With hybrid DFT (HSE06), we obtain for LaYO3 (space group P-6m2) (+0.8% biaxial strain in the (0001) plane) an electron effective mass m* of 0.52 m_e.
Calculations on KPH (space group P1) (+3% uniaxial strain along [100], other dimensions held) with hybrid DFT (HSE06) yield an electron effective mass m* of 0.49 m_e.
With TPSS, we obtain for GaAl3P3Bi (space group R3m) (remark: doubtful: the gap is so narrow that the bands may be inverted) an electron effective mass m* of 0.27 m_e.
Calculations on BaAl2TiO6 (space group I-42m) with DFT-PBEsol (remark: doubtful: two programs disagree under PBEsol) yield an electron effective mass m* of 1.42 m_e.
Calculations on InGaO3 (space group Cmc21) (+1% biaxial strain in the (010) plane) with r2SCAN+D3(BJ) yield an electron effective mass m* of 0.23 m_e.
With DFT-PBEsol, we obtain for Sc4Ta3NbO16 (space group C2) an electron effective mass m* of 1.87 m_e.
With GLLB-SC, we obtain for B4 MgSe (-2.25% uniaxial strain along [11-20], other dimensions held) an electron effective mass m* of 0.24 m_e.
Calculations on RbAgC2 (space group P42/mmc) with HSE12s yield an electron effective mass m* of 0.45 m_e.
Calculations on Pb2Cd2ZnSe5 (space group Cm) with DFT-PBEsol yield an electron effective mass m* of 0.87 m_e.
Calculations on InGaZnO4 (space group R3m) with DFT (r2SCAN) yield an electron effective mass m* of 0.22 m_e. When InGaZnO4 (amorphous) is measured, the electron mass is 0.34 m_e.
With DFT (r2SCAN), we obtain for AgPO3 (space group R-3) an electron effective mass m* of 0.42 m_e.
With DFT-PBEsol, we obtain for InGa4P2As3 (space group Imm2) an electron effective mass m* of 0.04 m_e.
With DFT (r2SCAN), we obtain for PbGe2Cl6 (space group C2/m) (-3% uniaxial strain along [100], other dimensions held) an electron effective mass m* of 0.53 m_e.
Calculations on C9H5N (space group P-1) (-0.75% biaxial strain in the (001) plane) with AK13 yield an electron effective mass m* of 4.66 m_e.
Calculations on PNO (space group Cc) with GLLB-SC yield an electron effective mass m* of 1.25 m_e.
With r2SCAN+D3(BJ), we obtain for SO2 (space group Aea2) (at 2 GPa) an electron effective mass m* of 1.91 m_e.
Calculations on C2H4N2Te2 (space group P21/c) with HISS+SOC yield an electron effective mass m* of 0.99 m_e.
With r2SCAN+D3(BJ), we obtain for Ba2Ag2ZnO2Se2 (space group I4/mmm) an electron effective mass m* of 0.17 m_e.
With DFT (LDA), we obtain for Cd6SSe2Te3 (space group Pm) (remark: doubtful: the gap is so narrow that the bands may be inverted) an electron effective mass m* of 0.04 m_e.
With v2-sregTM, we obtain for YZrSbO6 (space group P-31c) an electron effective mass m* of 0.63 m_e.
With rVV10, we obtain for C6H4ClN3 (space group P-1) (at 1 GPa) an electron effective mass m* of 3.36 m_e.
With MS-PBEl, we obtain for Cd3Zn3Se5Te (space group P3m1) (+1.6% biaxial strain in the (0001) plane) an electron effective mass m* of 0.09 m_e.
Calculations on TaVO5 (space group Pmc21) (+3% biaxial strain in the (001) plane) with DFT-PBEsol yield an electron effective mass m* of 1.47 m_e.
With SCAN, we obtain for Li2TlAsS4 (space group I-42m) (+1.5% biaxial strain in the (100) plane, other dimensions held) an electron effective mass m* of 0.87 m_e.
Calculations on Cs2Cu2Cd2Se3S (space group Cm) (+0.75% uniaxial strain along [100]) with DFT (r2SCAN) yield an electron effective mass m* of 0.31 m_e.
Calculations on BaLa2Nb2O9 (space group I4/mmm) (+1% uniaxial strain along [100], other dimensions held) with DFT-PBEsol yield an electron effective mass m* of 0.42 m_e.
Calculations on BiNbO4 (space group Cmc21) (-2% uniaxial strain along [010]) with DFT (r2SCAN) (remark: doubtful) yield an electron effective mass m* of 0.82 m_e.
With DFT-PBEsol, we obtain for CaAlBSnO6 (space group R3) an electron effective mass m* of 0.51 m_e.
Calculations on NiCdF6 (space group R-3) with mBJ yield an electron effective mass m* of 5.41 m_e.
With DFT-PBEsol, we obtain for N-Nb2O5 (space group C2/m) an electron effective mass m* of 0.63 m_e. In experiments on Nb2O5 (α), the electron mass is 4 m_e (oxygen-deficient, n-type, Seebeck effect).
With DFT-PBEsol, we obtain for Li10SiP2Se12 (space group P42mc) (-1% uniaxial strain along [100]) an electron effective mass m* of 0.42 m_e.
Calculations on Cu2ZnHfS4 (space group I-4) with r2SCAN-L yield an electron effective mass m* of 0.61 m_e.